hydrolysis of the Si–O bond in the SiO2 cluster model SiF3-OSi(OH)3 by H2O in aqueous solution, with 1 more explicit water, in pure H2O, adduct-forming associative path; ωB97M-V/SMD//B3LYP-D4 (remark: this method missed its lab check; the change with temperature is unreliable; the vibrations don't confirm a saddle); Gibbs energy of activation at 80 °C taken as the largest increase from the reactants or any preceding minimum: 58.7 kJ mol⁻¹; lg(k/s⁻¹) per bond from Eyring theory in pure H2O at 80 °C: 4.2; Gibbs energy of activation at 160 °C taken as the largest increase from the reactants or any preceding minimum: 72.3 kJ mol⁻¹; lg(k/s⁻¹) per bond from Eyring theory in pure H2O at 160 °C: 4.2
interstitial Zn in amorphous HfO2, q = +2, mean over supercells; r²SCAN (remark: a learned potential made the glass); Bader charge of Zn in the initial state of the migration: 1.32 e; total spin magnetic moment at the initial NEB endpoint: 0.0 μB; nearest-neighbor distance of Zn in the initial state of migration: 1.90 Å; strain energy of the amorphous host at the initial state of the hop: 1.90 eV
polar-oriented GaN with SiO2 overlayers, Ga atom (bonded to 2 N at 1.94 to 1.98 Å and 1 O at 2.19 Å; 2.0 Å from the defect's centre; 0.6 Å into the GaN from the interface at the Ga face (0001) of GaN) at an N vacancy (charge 0; spin moment 1 μB; 1.3 Å into the GaN from the interface at the Ga face (0001) of GaN) in a stack; HSE (remark: one small model of the interface; atoms move off their sites); q_Ga (IAO, ground state): 0.67 e
4H-SiC (P63mc) with S on 1.56% of the Si sites (7.6×10²⁰ cm⁻³), periodic array of neutral dopants, site beside 4 C (hexagonal), at the undoped r2SCAN lattice, site symmetry m, no spin-orbit coupling; LAK on r2SCAN geometries (remark: not checked against measurements; another form is close in energy, and other methods may prefer it; other states lie between the host-like edges); computed Δ(E_C − E_V) on doping for the host-like band edges: -0.041 eV
zinc-blende gallium phosphide, complex formed by Cd incorporated on the Ga sublattice and O incorporated on the P sublattice (Cd_Ga–O_P), charge -2, atom: Cd with 1 O at 2.32 Å, 3 P at 2.57 to 2.72 Å and 1 Ga at 2.79 Å, part of the defect; HSE06 ΔSCF on r2SCAN geometries (remark: such values missed their lab check, which had only other elements; one k-point can split like atoms by about 0.3 eV); Cd 3d core-level binding energy shift relative to substitutional Cd on the Ga site in charge state -1: -0.42 eV
a regular Si-Si bond with added 2 F near the interface of Si4O5N2 on Si(001), 0.1 Å into the amorphous Si4O5N2 from interface 2; HSE (remark: one site in one model); total spin magnetisation in charge state 0: 0.00 μB
amorphous InGaZnO4 (cooled at 3 K/ps), In atom (neighbours O at 2.04, 2.08, 2.10 and 2.12 Å; nearest metal Zn at 3.16 Å; 3.95 Å from the defect) at an O vacancy (charge +2; the missing O was bonded to 3 Ga; nearest metals Ga at 1.6 Å, Ga at 2.1 Å, Ga at 2.7 Å, Ga at 2.7 Å and In at 3.2 Å); r²SCAN (remark: not checked against measurements; a learned potential made the glass; includes a lasting rearrangement of the glass; without the cell's charged background, about 0.2 eV higher per unit of positive charge; with the core hole its sign may differ); initial-state In 1s core-level binding energy shift relative to the In average in the defect-free film: 0.38 eV; In 1s BE shift (initial state only, same atom, defective minus pristine): -0.29 eV
amorphous In-Zn oxide (In:Zn = 2:1), O atom (bonded to 2 In and 2 Zn; to 1 In and 3 Zn without the defect; 3.07 Å from the defect) at interstitial H (charge -1; as a hydroxyl; nearest metals Zn at 2.5 Å, Zn at 2.7 Å, In at 2.7 Å, In at 3.0 Å and In at 3.0 Å); r²SCAN (remark: such values missed their lab check; a learned potential made the glass; the structure isn't a minimum in HSE06; it may ionize in a larger cell; metals trap two of the electrons, and in HSE06 such forms are almost never as stable as charge +1; includes a lasting rearrangement of the glass); ¹⁷O quadrupole coupling C_Q (eQV_zz/h): -1.98 MHz; quadrupole asymmetry parameter η: 0.69
N(CH3)2-precovered Mo(321) (3.6 N(CH3)2 per nm²) with adsorbed SiH3, supercell area of 1.11 nm²; r2SCAN+rVV10//rev-vdW-DF2 (remark: the same calculation in rev-vdW-DF2 missed its lab check on clean surfaces; an adsorbed state may be short-lived); formation energy referenced to gas-phase SiH4 and H2: -1.94 eV; change in adsorption energy relative to the clean surface (positive = weaker binding): 0.80 eV
bare Pd(111), surface Pd atom (bonded to 9 Pd, and to Al of the adsorbate; level with the adsorbate-free surface's top heavy atom; one of 2 alike) beside the adsorbed product of the step AlMe3 → AlMe2* + Me*, coverage 0.95 per nm²; r2SCAN on r2SCAN+rVV10 geometries (remark: the product may have lower forms); ground-state Bader charge of Pd: -0.41 e; net Bader charge of the core-ionized palladium atom, core-hole charge included: -0.14 e; difference between the highest and lowest initial-state Pd 3d5/2 shifts of like atoms: 0.06 eV
Si nitride Si-N scission by HCl (Si(NH2)2F-NHSiH3 cluster, aqueous phase), 3 additional explicit water molecules, 1 M preassociated etchant, associative pathway; B3LYP-D4/C-PCM (remark: this method missed its lab check; probably overstates the barrier, as another protonated group would leave first; another of the molecules may react from a side branch more easily; ωB97M-V's Si-N barriers are far below those from measured etch rates); Gibbs free energy rise ΔG (25 °C, between the two barrier-defining points of ωB97M-V): 76.1 kJ mol⁻¹
vanadium disilicide (P6222), free-standing (0001) slab, 2.32 nm thick,, 11-layer slab at 300 K, current in the [11-20] direction; RPBE on rescaled r2SCAN geometries (remark: not checked against measurements); ballistic electrical conductance per unit transverse length: 9.63 G₀/nm; ballistic conductance normalised to cross-sectional area: 0.318 ×10¹⁵ S/m²; specific ballistic conductance (G/A) divided by its bulk value: 0.764; bulk-normalized conductivity (CRTA, same τ as bulk): 0.669; relative contribution of the majority spin channel to the total ballistic conductance: 47 %
antipolar Pbca polymorph of HfO2 co-substituted with gadolinium (12.5% of metal sites) and silicon (6.25% of metal sites) and compensated by oxygen vacancies (3.12% of oxygen sites), zero pressure, one Hf26Gd4Si2O62 SQS; r²SCAN (remark: not checked against measurements); shortest cell edge in the pseudocubic setting: 5.050 Å; intermediate axis length of the pseudocubic unit cell: 5.081 Å; longest pseudocubic axis: 5.285 Å
the gas-phase protolysis RuF5 + HCl → RuClF4 + HF; r2SCAN-D4//ωB97X-D3(BJ) (remark: the same calculation in ωB97M-V missed its lab check on transition metals' reaction enthalpies); heat of reaction ΔH at 298 K: -55.0 kJ mol⁻¹
HfO2 (Pca21), Si on Hf's site next to Ta on Hf's site, charge -2, spin 1/2, about C1 symmetry, nucleus: Ta with 7 O at 1.99 to 2.34 Å, part of the defect and with the most spin; HSE (remark: transition-metal guests' couplings missed their lab check; the electron may be partly the host's own; the orbital term is left out, and may be large; the isotropic part lacks core polarization; in a test radical the isotropic part was over 25% off the all-electron value); A_dip(¹⁸¹Ta) (A∥ = A_iso + 2A_dip): -75.8 MHz
(2×1)-reconstructed Si(100) surface with each dimer capped by one NH2 and one H and all NH2 on the same side of the row, band of the scissor of NH2 bonded to Si (2 modes per cell) at the reacting site after the step N-H* + HfCl4 → N-HfCl3* + HCl, 1.2 nm² surface cell; GGA-PBEsol (remark: not checked against measurements; the product may have lower forms; rough, from few k-points); IR intensity per cell summed over both in-plane directions: 5.9 km/mol
Ni/WC(0001) (W-terminated, clean), single adatom; r2SCAN+rVV10; shortest adatom–W bond length at the saddle point of the hop with the lowest activation energy: 2.39 Å; height above the topmost atom of the clean surface at the saddle point of the lowest-barrier hop: 1.84 Å; atoms-in-molecules (AIM) charge at the saddle point of the minimum-barrier hop: -0.33 e; size of the adatom's Hirshfeld spin moment at the activated state of the easiest hop: 0.77 μB
chd* → cyclo[CH2CHCHCHCHCH]* + H* on Rh(111) with 7.9 CO nm⁻² preadsorbed, 1.01 nm² cell, chd: 1,3-cyclohexadiene; RPBE//rev-vdW-DF2 (remark: not checked against measurements); reaction energy with each species adsorbed separately: -0.09 eV
α-cristobalite SiO2(101) slab bearing 4.9 single silanols (≡Si-OH) per square nanometer of surface, band of the O-H stretch of weakly hydrogen-bonded OH bonded to Si (the higher in wavenumber of 2 such; 2 modes per cell) at the reacting site before the step Zr-O-H* + HfCl4 → Zr-O-HfCl3* + HCl (earlier: ZrCl4 binds at O-H and loses Cl as HCl, then H2O replaces the grafted group's Cl with OH, releasing HCl (three times)), 1.6 nm² surface cell; r2SCAN+rVV10 (remark: such values missed their lab check in r2SCAN+rVV10; rough for a hydrogen-bonded group); anharmonic frequency (Morse estimate): 3570 cm-1
beta-gallium(III) oxide, Sr incorporated on the Ga sublattice (Sr_Ga), charge +1, spin 1, on the Ga site with 6 O at a mean 2.00 Å, about Cs symmetry, nucleus: Ga with 4 O at 1.81 to 1.89 Å, 1.89 Å from the atom with the most spin, mean of 2 alike; DD-PBE0 on HSE06 geometries (remark: a lower, rearranged state exists); ⁶⁹Ga quadrupole coupling constant: 23.9 MHz; atomic spin population (Voronoi partitioning): -0.004 electrons
amorphous indium gallium oxide with an atomic In:Ga ratio of 3:1, O atom (bonded to 3 In; to 3 In and 1 Ga without the defect; 2.46 Å from the defect) at an O vacancy (charge +2; the missing O was bonded to 4 In; nearest metals In at 2.5 Å, In at 2.6 Å, In at 2.7 Å, In at 2.8 Å and Ga at 2.9 Å); HSE06 on r2SCAN geometries (remark: such values missed their lab check; a learned potential made the glass); ¹⁷O quadrupole coupling C_Q (eQV_zz/h): 5.77 MHz
otherwise clean Ge(001)-2×1, reaction BCl2* → BCl* + Cl* (decomposition of an adsorbed fragment; the group's Cl moves to a surface Ge atom that is three or more bonds from its site, and its B atom bonds to a surface Ge atom that is bonded to its site) at neighbouring atoms of two dimers in one row (Ge-BCl2 and Ge-Cl), 2.56 nm² cell; transition-state theory on HSE06-D3(BJ)//r2SCAN+rVV10 (remark: r2SCAN+rVV10 missed its lab check on barriers); log10 k (k in s⁻¹) at 300 °C: 3.4; log10 k (k in s⁻¹) at 400 °C: 4.7; log10 k (k in s⁻¹) at 500 °C: 5.7
the aqueous equilibrium [TiO(C2H4O2)(H2O)4]²⁺ + C2H4O2 ⇌ [TiO(C2H4O2)2(H2O)3]²⁺ + H2O, ligand, in any protonation state: acetate; PBE0-D3(BJ)/SMD//B3LYP-D4 with no outer waters (remark: not checked against measurements, and ωB97M-V/SMD's mean absolute error on binding constants is 9.3 log units); log K_eq at 25 °C: -2.3
Ir(111) with a quarter monolayer of O adsorbed at fcc hollows in a (2×2) pattern, N atom (bonded to H, and to 3 Ir of the surface) of intact adsorbed NH, at a coverage of 0.98/nm²; r2SCAN ΔSCF on r2SCAN+rVV10 geometries; N 1s binding energy (referenced to the Fermi level, calibrated to one measured line): 398.02 eV
fluorite calcium fluoride, complex formed by La incorporated on the Ca sublattice and La incorporated on the Ca sublattice (La_Ca–La_Ca), most stable geometry for each charge state; r²SCAN (remark: not checked against measurements); relaxation volume in charge state +1 with the Fermi level at the valence band maximum: 22.2 Å3; relaxation volume in charge state +1 with the Fermi level at the conduction band minimum: 32.9 Å3
interstitial Co in amorphous Y2O3, ε_F = E_g/2, referenced to the VBM; DD-PBE0 on r2SCAN geometries (remark: not checked against measurements; a learned potential made the glass); stable charge state q: 2 e
gaseous Sb(NEtMe)2(OH), name: bis(ethylmethylamido)(hydroxo)antimony; G0W0@ωB97X-D3(BJ)//ωB97X-D3(BJ) (remark: not checked against measurements); vertical ionization energy from occupied level 2 (counted from the HOMO, degenerate levels as one): 8.5 eV; vertical ionization energy from occupied level 3 (counted from the HOMO, degenerate levels as one): 10.2 eV; vertical ionization energy from occupied level 4 (counted from the HOMO, degenerate levels as one): 10.9 eV; vertical ionization energy from occupied level 5 (counted from the HOMO, degenerate levels as one): 11.6 eV; vertical ionization energy from occupied level 6 (counted from the HOMO, degenerate levels as one): 11.9 eV; vertical ionization energy from occupied level 7 (counted from the HOMO, degenerate levels as one): 12.4 eV
a single H adatom on Ru(10-10); RPBE (remark: not checked against measurements; the program warned about an electronic state; the slab's magnetism may be an artefact); E_ads (vs. isolated atom, negative = bound): -2.699 eV
FeF3(01-12) slab at its fivefold-coordinated site, reaction Fe* + 3 F* + 2 SiCl4(g) → Fe vacancy + FeFCl2(g) + 2 SiFCl3(g) at a top Fe atom (originally bonded to 5 F), 1.33 nm² supercell; HSE06-D3(BJ)//r2SCAN+rVV10 (remark: r2SCAN+rVV10 missed its lab check on which materials etch); net reaction energy per atom removed: 2.82 eV
O-site vacancy in 1:5 Ga:Zn amorphous oxide (cation atomic ratio), sample #7, 150 atoms; HSE06 + transition-state theory with r2SCAN prefactors (remark: a learned potential made the glass; not checked against measurements; corrected for the glass's own relaxation); log10 of the effective defect diffusivity in cm²/s at 100 °C, Fermi level at the conduction band minimum, including trapping at charge 0: -22.5; log10 of the effective defect diffusivity in cm²/s at 200 °C, Fermi level at the conduction band minimum, including trapping at charge 0: -18.1; log10 of the effective defect diffusivity in cm²/s at 300 °C, Fermi level at the conduction band minimum, including trapping at charge 0: -15.2; log10 of the effective defect diffusivity in cm²/s at 400 °C, Fermi level at the conduction band minimum, including trapping at charge 0: -13.1
amorphous phase of In-Ga-Zn-O with 1:3:6 cation stoichiometry, O atom (bonded to 1 In, 1 Ga and 1 Zn; 3.30 Å from the defect) at an O vacancy holding one H (charge +1; as H on metal; the missing O was bonded to 4 Zn; nearest metals Zn at 1.8 Å, Zn at 2.1 Å, Zn at 2.7 Å, Zn at 2.8 Å and Ga at 3.5 Å); LAK on r2SCAN geometries (remark: such values missed their lab check; a learned potential made the glass); ¹⁷O quadrupole coupling C_Q (eQV_zz/h): 4.59 MHz
amorphous gallium zinc oxide with an atomic Ga:Zn ratio of 1:2, O atom (of a hydroxyl; neighbours Zn at 2.08 Å (which has 4 O), Zn at 2.21 Å (3 O), Zn at 2.24 Å (5 O); H at 0.969 Å; 0.97 Å from the defect) at interstitial H (charge -1; as a hydroxyl; nearest metals Zn at 2.3 Å, Zn at 2.4 Å, Zn at 2.6 Å, Zn at 2.7 Å and Ga at 3.0 Å); r²SCAN (remark: such values missed their lab check; a learned potential made the glass; metals trap two of the electrons, and in HSE06 such forms are almost never as stable as charge +1; includes a lasting rearrangement of the glass); ¹⁷O quadrupole coupling C_Q (eQV_zz/h): -6.62 MHz; quadrupole asymmetry parameter η: 0.24